First-principles data

1. InGaZnO4 (amorphous, low density, 5.53 g/cm³), O atom (bonded to 1 Ga and 2 Zn; 3.95 Å from the defect) at an O vacancy (charge +2; the missing O was bonded to 2 In and 1 Ga; nearest metals In at 2.2 Å, Ga at 2.3 Å, In at 2.4 Å, In at 3.3 Å and Ga at 3.6 Å): LAK on r2SCAN geometries (remark: such values missed their lab check; a learned potential made the glass) quadrupole coupling C_Q of ¹⁷O 4.12 MHz